optB88-vdW predicts that SrPbSe$_2$ (R$\bar{3}$m) has a volume of 30.9 Å³ per atom.
OFR2 predicts that Ti$_2$AgNiAl$_2$ (P$\bar{6}$m2) has a volume of 14.9 Å³ per atom.